collision theory for hard spheres 5 Å across run on the gas-phase oxidative addition Rh(MeCp) + SiH4 → RhH(MeCp)(SiH3) (remark: not checked against measurements; no saddle was found, and the real rate may be far lower; one step's saddle wasn't found in DFT; needs a change of spin, so may be far slower; may be far slower at low pressure) finished: log10 of an upper bound on the rate constant in cm³ molecule⁻¹ s⁻¹ (100 °C, singlet path, high-pressure limit) = -9.4, log10 of an upper bound on the rate constant in cm³ molecule⁻¹ s⁻¹ (200 °C, singlet path, high-pressure limit) = -9.3, log10 of an upper bound on the rate constant in cm³ molecule⁻¹ s⁻¹ (300 °C, singlet path, high-pressure limit) = -9.3, log10 of an upper bound on the rate constant in cm³ molecule⁻¹ s⁻¹ (400 °C, singlet path, high-pressure limit) = -9.2
collision-limit rate theory on r2SCAN-D4//ωB97X-D3(BJ) run on gas-phase formation of Hf(NH₂)₃I and HI from Hf(NH₂)₂I₂ and NH₃ by protonolysis (remark: the same calculation in ωB97M-V missed its lab check on rates; no saddle was found, and the real rate may be far lower; a second search found a slower path, over a saddle) finished: log10 of an upper bound on the rate constant in cm³ molecule⁻¹ s⁻¹ (100 °C, high-pressure limit) = -20.7, log10 of an upper bound on the rate constant in cm³ molecule⁻¹ s⁻¹ (200 °C, high-pressure limit) = -18.2, log10 of an upper bound on the rate constant in cm³ molecule⁻¹ s⁻¹ (300 °C, high-pressure limit) = -16.6, log10 of an upper bound on the rate constant in cm³ molecule⁻¹ s⁻¹ (400 °C, high-pressure limit) = -15.4
collision-limit rate theory on PW6B95-D3(BJ)//ωB97X-D3(BJ) run on protolytic ligand exchange Rh(Me-amd)(CO)₂ + HBr → RhBr(CO)₂ + HMe-amd in the gas phase, HMe-amd: N,N'-dimethylacetamidine, Me-amd: N,N'-dimethylacetamidinate (remark: the same calculation in ωB97M-V missed its lab check on rates; no saddle was found, and the real rate may be far lower; the pair may be trapped as a complex) finished: log10 of an upper bound on the rate constant in cm³ molecule⁻¹ s⁻¹ (100 °C, high-pressure limit) = -10.2, log10 of an upper bound on the rate constant in cm³ molecule⁻¹ s⁻¹ (200 °C, high-pressure limit) = -9.7, log10 of an upper bound on the rate constant in cm³ molecule⁻¹ s⁻¹ (300 °C, high-pressure limit) = -9.5, log10 of an upper bound on the rate constant in cm³ molecule⁻¹ s⁻¹ (400 °C, high-pressure limit) = -9.5
collision-limit rate theory on r2SCAN-D4//ωB97X-D3(BJ) run on YCl₃ + (CH₃)₂NNH₂ → Y(CH₃N(CH₃)NH)Cl₂ + HCl (protonolysis, gas phase) (remark: the same calculation in ωB97M-V missed its lab check on rates; no saddle was found, and the real rate may be far lower; the pair may be trapped as a complex) finished: log10 of an upper bound on the rate constant in cm³ molecule⁻¹ s⁻¹ (100 °C, high-pressure limit) = -16.4, log10 of an upper bound on the rate constant in cm³ molecule⁻¹ s⁻¹ (200 °C, high-pressure limit) = -15.2, log10 of an upper bound on the rate constant in cm³ molecule⁻¹ s⁻¹ (300 °C, high-pressure limit) = -14.3, log10 of an upper bound on the rate constant in cm³ molecule⁻¹ s⁻¹ (400 °C, high-pressure limit) = -13.7
collision-limit rate theory on PBE0-D3(BJ)//ωB97X-D3(BJ) run on gas-phase ligand exchange Ir(EtCp)(cod) + AlCl3 → Ir(cod)Cl + Al(EtCp)Cl2, cod: 1,5-cyclooctadiene (remark: not checked against measurements; no saddle was found, and the real rate may be far lower; one step's saddle wasn't found in DFT) finished: log10 of an upper bound on the rate constant in cm³ molecule⁻¹ s⁻¹ (100 °C, high-pressure limit) = -28.3, log10 of an upper bound on the rate constant in cm³ molecule⁻¹ s⁻¹ (200 °C, high-pressure limit) = -24.0, log10 of an upper bound on the rate constant in cm³ molecule⁻¹ s⁻¹ (300 °C, high-pressure limit) = -21.1, log10 of an upper bound on the rate constant in cm³ molecule⁻¹ s⁻¹ (400 °C, high-pressure limit) = -19.1
collision-limit rate theory on PW6B95-D3(BJ)//ωB97X-D3(BJ) run on the gas-phase protolysis AlF3 + (CH3)3CNH2 → Al((CH3)3CNH)F2 + HF (remark: the same calculation in ωB97M-V missed its lab check on rates; no saddle was found, and the real rate may be far lower; the pair may be trapped as a complex) finished: log10 of an upper bound on the rate constant in cm³ molecule⁻¹ s⁻¹ (100 °C, high-pressure limit) = -20.8, log10 of an upper bound on the rate constant in cm³ molecule⁻¹ s⁻¹ (200 °C, high-pressure limit) = -18.6, log10 of an upper bound on the rate constant in cm³ molecule⁻¹ s⁻¹ (300 °C, high-pressure limit) = -17.2, log10 of an upper bound on the rate constant in cm³ molecule⁻¹ s⁻¹ (400 °C, high-pressure limit) = -16.1
collision-limit rate theory on PW6B95-D3(BJ)//ωB97X-D3(BJ) run on gas-phase formation of Sc(CH₃S)Br₂ and HBr from ScBr₃ and CH₃SH by protonolysis (remark: the same calculation in ωB97M-V missed its lab check on rates; no saddle was found, and the real rate may be far lower) finished: log10 of an upper bound on the rate constant in cm³ molecule⁻¹ s⁻¹ (100 °C, high-pressure limit) = -20.1, log10 of an upper bound on the rate constant in cm³ molecule⁻¹ s⁻¹ (200 °C, high-pressure limit) = -17.9, log10 of an upper bound on the rate constant in cm³ molecule⁻¹ s⁻¹ (300 °C, high-pressure limit) = -16.5, log10 of an upper bound on the rate constant in cm³ molecule⁻¹ s⁻¹ (400 °C, high-pressure limit) = -15.5
collision-limit rate theory on r2SCAN-D4//ωB97X-D3(BJ) run on RhCl₃ + CH₃CH(CH₃)OH → Rh(CH₃CH(CH₃)O)Cl₂ + HCl (protonolysis, gas phase) (remark: the same calculation in ωB97M-V missed its lab check on rates; no saddle was found, and the real rate may be far lower; a ground state's spin is unsure) finished: log10 of an upper bound on the rate constant in cm³ molecule⁻¹ s⁻¹ (100 °C, high-pressure limit) = -10.0, log10 of an upper bound on the rate constant in cm³ molecule⁻¹ s⁻¹ (200 °C, high-pressure limit) = -10.2, log10 of an upper bound on the rate constant in cm³ molecule⁻¹ s⁻¹ (300 °C, high-pressure limit) = -10.3, log10 of an upper bound on the rate constant in cm³ molecule⁻¹ s⁻¹ (400 °C, high-pressure limit) = -10.4
collision-limit rate theory on ωB97M-V//ωB97X-D3(BJ) run on metathesis reaction CuI + SiH₂Cl₂ → CuH + SiHCl₂I in the gas phase (remark: not checked against measurements; no saddle was found, and the real rate may be far lower; a second search found a slower path, over a saddle) finished: log10 of an upper bound on the rate constant in cm³ molecule⁻¹ s⁻¹ (100 °C, high-pressure limit) = -22.0, log10 of an upper bound on the rate constant in cm³ molecule⁻¹ s⁻¹ (200 °C, high-pressure limit) = -19.4, log10 of an upper bound on the rate constant in cm³ molecule⁻¹ s⁻¹ (300 °C, high-pressure limit) = -17.6, log10 of an upper bound on the rate constant in cm³ molecule⁻¹ s⁻¹ (400 °C, high-pressure limit) = -16.4
collision-limit rate theory on CCSD(T)//ωB97X-D3(BJ) run on metathesis reaction AlH₂F + BH₃ → AlH₃ + BH₂F in the gas phase (remark: not checked against measurements; no saddle was found, and the real rate may be far lower; the pair may be trapped as a complex) finished: log10 of an upper bound on the rate constant in cm³ molecule⁻¹ s⁻¹ (100 °C, high-pressure limit) = -15.3, log10 of an upper bound on the rate constant in cm³ molecule⁻¹ s⁻¹ (200 °C, high-pressure limit) = -14.0, log10 of an upper bound on the rate constant in cm³ molecule⁻¹ s⁻¹ (300 °C, high-pressure limit) = -13.1, log10 of an upper bound on the rate constant in cm³ molecule⁻¹ s⁻¹ (400 °C, high-pressure limit) = -12.5
collision-limit rate theory on r2SCAN-D4//ωB97X-D3(BJ) run on the gas-phase ligand exchange TaH3Cl2 + AlH3 → TaH4Cl + AlH2Cl (remark: not checked against measurements; no saddle was found, and the real rate may be far lower; the pair may be trapped as a complex) finished: log10 of an upper bound on the rate constant in cm³ molecule⁻¹ s⁻¹ (100 °C, high-pressure limit) = -15.2, log10 of an upper bound on the rate constant in cm³ molecule⁻¹ s⁻¹ (200 °C, high-pressure limit) = -13.7, log10 of an upper bound on the rate constant in cm³ molecule⁻¹ s⁻¹ (300 °C, high-pressure limit) = -12.7, log10 of an upper bound on the rate constant in cm³ molecule⁻¹ s⁻¹ (400 °C, high-pressure limit) = -12.0
collision-limit rate theory on PBE0-D3(BJ)//ωB97X-D3(BJ) run on gas-phase reaction of SnCl₂ with (CH₃)₃CNH₂ giving Sn((CH₃)₃CNH)Cl and HCl (remark: the same calculation in ωB97M-V missed its lab check on rates; no saddle was found, and the real rate may be far lower) finished: log10 of an upper bound on the rate constant in cm³ molecule⁻¹ s⁻¹ (100 °C, high-pressure limit) = -21.5, log10 of an upper bound on the rate constant in cm³ molecule⁻¹ s⁻¹ (200 °C, high-pressure limit) = -19.3, log10 of an upper bound on the rate constant in cm³ molecule⁻¹ s⁻¹ (300 °C, high-pressure limit) = -17.8, log10 of an upper bound on the rate constant in cm³ molecule⁻¹ s⁻¹ (400 °C, high-pressure limit) = -16.8